magnesium metasilicate post-perovskite / DFT-r2SCAN / shear modulus: 130 GPa / Young's modulus: 326 GPa [expt.: MgSiO3 (Ca-poor pyroxene): shear modulus = 76 GPa; MgSiO3 (phase not stated): Young's modulus = 90 GPa (ceramic)]
CdZn₂O₃ in #9 / DFT-r2SCAN / lattice thermal conductivity in its best direction at 300 K by the Boltzmann equation in r2SCAN: 10.97 W/(m K)
In₂SnS in #122 / DFT-r2SCAN / formation energy: -0.31 eV per atom
Li₅MoO₅(001) surface in #12 / DFT-r2SCAN / surface energy: 0.76 J/m²
Hf2S in P63/mmc / DFT-r2SCAN / spin polarisation of the current, negative for the minority spin: 0.00 % / lowest plasma frequency of any direction: 2.98 eV / highest plasma frequency of any direction: 3.02 eV / resistivity times mean free path: 24.7 10⁻¹⁶ Ω m² / resistivity times mean free path, along the best axis: 23.9 10⁻¹⁶ Ω m² / resistivity times mean free path, along the worst axis: 26.4 10⁻¹⁶ Ω m²
HfZr₂Co₉(10-17) surface in #166 / DFT-r2SCAN / surface energy: 2.44 J/m²
Ho₃Pd₃Ga₈(001) surface in #71 / DFT-r2SCAN / surface energy: 1.30 J/m²
Zr₂Au in #12 / DFT-r2SCAN / density: 9.98 g/cm³ / energy above competing phases: -4 meV/atom / cohesive energy: 5.39 eV/atom / states at Fermi level: 0.47 per eV per atom